Compound; Symmetry; Functional; Incompressibility [GPa]
Cd4BeSe5; I-4, no. 82; r2SCAN+rVV10; 58